DFT results

r²SCAN gives intermetallic La2ScMg3 (P4/mmm) a mean La spin magnetic moment including the spin polarization it induces of 0.24 μ_B and a mean Sc spin magnetic moment including the spin polarization it induces of 0.23 μ_B. r2SCAN+U predicts that bismuth iron titanium oxide (Bi2FeTiO6) (Pm) has a mean Fe spin magnetic moment including the spin polarization it induces of 4 μ_B.